Calculations on NMe3 adsorbed on Ru(0001), with a full layer of H in fcc hollows (coverage 0.99 per nm², intact) with r²SCAN+rVV10 yield an adsorbate net charge from Bader analysis of 0.09 e and an adsorbate-induced work function change of -0.79 eV.